Simulation summary

Within DFT-HSE06, rhombohedral Na2AgTlF6 (#146) is found to have a formation energy of -2.14 eV per atom.

monoclinic Fe2Au6Li (#12) was studied in DFT-PBEsol, where its net spin moment equals 0.71 μB/atom.

PbCd2ZnSe4 (Cm) was studied in DFT-r2SCAN, where its effective mass of electrons equals 0.23 m0.

orthorhombic Zr3Nb3Ir2 (#25) (on the lattice of Ti3Nb3Ir2) was studied in DFT-PBEsol, where its electronic DOS in a window of about ±0.2 eV centered on the Fermi energy equals 0.731 states/eV per atom, its Voigt–Reuss–Hill shear modulus equals 94.26 GPa, its Young's modulus (Voigt–Reuss–Hill average) equals 255.8 GPa, its Poisson's ratio (Hill) equals 0.357, its longitudinal sound speed in the polycrystalline material equals 5.888 km s⁻¹ and its transverse acoustic velocity v_T in polycrystalline form equals 2.779 km s⁻¹.

Within MACE-MPA-0 (machine-learned potential), WPd6Ga (P4/mmm) (+2% biaxial strain in the (100) plane) is found to have a ΔE vs. the undeformed cell of 8.395 meV per atom and an average in-plane stress (tensile positive) of 4.199 GPa.

trigonal CoPt2Ni9 (#164) (+1% biaxial strain in the (0001) plane) was studied in DFT-PBEsol, where its net spin moment equals 0.68 μB/atom.

Within DFT-PBEsol, rhombohedral ordered CdS0.5Se0.5 (#166) is found to have an average volume per atom of 21.0 Å³/atom.

Within DFT-r2SCAN, Ba3SrAu2O (C2/m) (-0.5% uniaxial strain along [010]) is found to have an electronic DOS in a window of about ±0.2 eV centered on the Fermi energy of 0.748 states/eV per atom, a ΔE vs. the undeformed cell of 0.146 meV per atom and a uniaxial stress (+ tensile, − compressive) of -0.160 GPa.

Within DFT-r2SCAN, monoclinic In2GaSb3 (#12) (Immm order) is found to have an average volume per atom of 26.7 Å³/atom.

monoclinic SnPt2O6 (#12) (+3% shear strain between [001] and [010]) was studied in HSE06+D3, where its computed bandgap energy equals 3.28 eV.

NiAs-type scandium monotelluride (-0.5% biaxial strain in the (10-10) plane) was studied in DFT-r2SCAN, where its R at 589 nm equals 21.31 %, its refractive index at 589 nm equals 1.807, its 589 nm extinction coefficient equals 1.143, its refractive index at 193 nm equals 1.964 and its 193 nm extinction coefficient equals 2.295.

rhombohedral AgNCO (#160) (on the lattice of NaNCO) was studied in DFT-PBEsol, where its static k value equals 6.5.

Ti2N2S (Cmc21) (-1% uniaxial strain along [001]) was studied in GW (G0W0 from r2SCAN), where its computed E_g^dir equals 2.750 eV.

Hf4AlC3 (P63/mmc) (on the lattice of Hf4InC3) was studied in DFT-PBEsol, where its computed bandgap energy equals 0.00 eV.

Fe3Co3Pd2 (Fmmm) was studied in DFT-PBEsol, where its min. optical phonon freq. at Γ (imag. as negative) equals 80.13 cm^-1.

Within DFT-HSE06, rhombohedral Ag3NO3Se (#161) (+1.5% uniaxial strain along [1-100], other dimensions held) is found to have a computed E_g^dir of 2.005 eV.